Simulation summary

compound & symmetry & system & theory & remark & result \\
\hline
Mo2SSe2Te & - & P substituting for Se (site 2 of 2) in a sheet, 1 in 12 & PBEsol & - & substitution energy 1.47 eV \\
Fe4CoNi15 & P4/mmm & Mn substituting for Fe (site 2 of 2), 25% Mn & r2SCAN & doubtful & unit-cell parameter c 17.64 angstrom \\